| Formula | Space group | System | lab value | Method | Remark | me* [m0] |
|---|---|---|---|---|---|---|
| Lu2InGaO6 | P-6m2 | - | - | rSCAN | - | 0.36 |
| InAlO3 | R32 | - | - | SCAN | - | 0.27 |
| ZrTiO4 | P21/m | - | - | r2SCAN | doubtful: the cell's symmetry or starting geometry may have kept it from a lower structure | 1.33 |
| AgY3S3TeSe | P-6 | - | - | revPBE | doubtful | 1.19 |
| ScCdInO4 | R3m | -1% biaxial strain parallel to (11-20) | - | PBEsol | - | 0.27 |
| HfZrO4 | P-4m2 | +1.6% biaxial strain parallel to (001) | - | PBE | - | 0.84 |
| MgGe2ZnO4 | P3m1 | - | - | PBE | - | 0.53 |
| Zn5S2Te3 | R3m | - | - | r2SCAN | - | 0.17 |
| Sn2HfGeP4 | Cm | - | - | LDA+SOC | - | 0.57 |
| AgAlCl4 | P-42c | - | - | PBEsol | - | 0.44 |
| GaAlO3 | Cm | +1.5% biaxial strain parallel to (100), zero out-of-plane strain | - | PBEsol | - | 0.30 |
| LaNbO4 | P-4m2 | - | - | PBE | doubtful | 0.68 |
| TiO2 | P42/nmc | - | TiO2 (anatase, I41/amd): electron mass = 1 m_e (smallest effective mass, slightly oxygen-deficient) | PBEsol | - | 0.70 |
| SnGe3Se4 | - | sheet, -0.8% biaxial strain in its plane | - | rSCAN | doubtful: it relaxed to a cell whose proportions differ from the given one's by over 8% | 0.44 |
| HgBe5Te6 | Cm | - | - | r2SCAN | - | 0.36 |
| Pb2TiSnO6 | Pmm2 | +1.5% biaxial strain parallel to (100), zero out-of-plane strain | - | revPBE | - | 0.57 |
| In2Ga3P5 | R3m | - | - | r2SCAN | - | 0.15 |
| In6AlP5As2 | R3m | - | - | LAK | - | 0.11 |
| SnGeSi14 | P-42m | - | - | GLLB-SC | - | 0.27 |
| YGa2AlN4 | P-42m | - | - | LDA | - | 0.22 |
| SrSc2SnO6 | R32 | - | - | PBEsol | - | 0.39 |
| BaPbHf2O6 | Pmm2 | +2.4% uniaxial strain along [001] | - | PBEsol | - | 1.01 |
| scrutinyite-type SnO2 | - | - | SnO2 (P42/mnm): electron mass = 0.3 m_e (density-of-states) | optB88-vdW | - | 0.14 |
| GaSc7N8 | Pmm2 | - | - | PBEsol | - | 1.85 |
| GaAlNP | Cm | -2% biaxial strain parallel to (010) | - | PBE | - | 0.16 |
| rock-salt CaTe | Fm-3m | - | - | r2SCAN | - | 0.36 |
| CdIn2Se2Te2 | C2 | - | - | LDA | - | 0.08 |
| CrO | P42/mmc | -1.6% biaxial strain parallel to (001) | - | PBEsol | - | 0.54 |
| tetragonal AgInS2 | - | -3% biaxial strain parallel to (110), zero out-of-plane strain | - | r2SCAN | - | 0.14 |
| InGaS2 | R3m | - | - | r2SCAN+D3(BJ) | - | 0.19 |
| Sr2ScNbO6 | Amm2 | +1.5% biaxial strain parallel to (010) | - | PBEsol | - | 1.71 |
| BaPbTi2O6 | Fm-3m | - | - | GLLB-SC | doubtful | 0.80 |